First-principles data

We ran HISS on interstitial H in amorphous In-Ga-Zn oxide (In:Ga:Zn = 3:2:1) (remark: a learned potential made the glass; not checked against measurements; only 14 of 32 sites gave a value; in r2SCAN it would probably ionise first at some sites; a larger cell would probably lower r2SCAN's barrier at some sites) and found that its std. dev. over sites of the lowest single-hop barrier, H from metal to hydroxyl, charge -1 is 0.37 eV. When V_O defect in amorphous In-Ga-Zn oxide, In/Ga/Zn = 1/1/4 is calculated with DD-PBE0 (remark: a learned potential made the glass; not checked against measurements), the σ of the lowest one-hop vacancy barrier over sites, charge +2 is 0.33 eV. When H_i defect in amorphous In-Ga oxide, cation ratio In:Ga = 1:2 is calculated with HISS (remark: a learned potential made the glass; not checked against measurements), the inter-site standard deviation of the lowest single-step proton migration barrier between O atoms, charge +1 is 0.42 eV. We ran HSE06 (relaxed in HSE06) on H_i defect in amorphous In-Zn oxide, cation ratio In:Zn = 5:1 (remark: a learned potential made the glass; not checked against measurements; in r2SCAN it would probably ionise first at some sites; a larger cell would probably lower r2SCAN's barrier at some sites) and found that its std. dev. of the lowest single-hop energy barrier over sites, H migration among metal sites, charge state -1 is 0.38 eV. We ran HSE06 on V_O defect in amorphous In-Ga-Zn oxide, In/Ga/Zn = 5/1/3 (remark: a learned potential made the glass; not checked against measurements) and found that its σ of the lowest one-hop vacancy barrier over sites, charge +2 is 0.36 eV. We ran HSE06 on a V_O filled by two H in amorphous InGaZnO4 (remark: a learned potential made the glass; not checked against measurements; a larger cell would probably lower r2SCAN's barrier at some sites) and found that its σ over sites of the lowest single-step Ea (2 M–H → H2, q = 0) is 0.17 eV. When H_i defect in amorphous In-Ga oxide, cation ratio In:Ga = 1:1 is calculated with DD-PBE0 (remark: a learned potential made the glass; not checked against measurements; in r2SCAN it would probably ionise first at some sites), the std. dev. of the lowest single-hop energy barrier over sites, H migration among metal sites, charge state -1 is 0.28 eV. When an O vacancy holding one H in amorphous In2O3 is calculated with HISS (remark: a learned potential made the glass; not checked against measurements; in r2SCAN it would probably ionise first at some sites), the std. dev. over sites of the lowest single-hop barrier, H from metal to hydroxyl, charge +1 is 0.31 eV. When O vacancy in a-Ga2O3 is calculated with HSE06 (remark: a learned potential made the glass; not checked against measurements), the σ of the lowest one-hop vacancy barrier over sites, charge +2 is 0.30 eV. When H_i defect in amorphous Ga-Zn oxide, cation ratio Ga:Zn = 1:1 is calculated with HISS (remark: a learned potential made the glass; not checked against measurements; in r2SCAN it would probably ionise first at some sites), the std. dev. of the lowest single-hop energy barrier over sites, H migration among metal sites, charge state -1 is 0.47 eV.